Simulation summary

Ga4Al4Se7S (P3m1) by LDA -> hole mass (harmonic mean over directions) 0.428 m_e
BeMnSe2 (I-42d) by GGA-PBEsol (remark: doubtful) -> hole mass (harmonic mean over directions) 1.716 m_e
AsBaK (F-43m), in the KBaSb lattice by LDA (remark: doubtful) -> hole mass (harmonic mean over directions) 1.226 m_e
GeO4W (Pnna), +2% biaxial strain parallel to (001), zero out-of-plane strain by GGA-PBEsol (remark: doubtful) -> hole mass (harmonic mean over directions) 2.864 m_e